Computed values

La3(BO3)S3 [P-1] by r2SCAN + SOC => relaxation-time-normalized electrical conductivity of the undoped crystal along its most conductive axis at 900 K 3.8e-05 ×10¹⁸ per Ω m s, σ/τ (no doping, second principal direction, T = 900 K) 3.6e-05 ×10¹⁸ per Ω m s, undoped conductivity-to-relaxation-time ratio in the third most conductive principal direction at 900 K 8.4e-06 ×10¹⁸ per Ω m s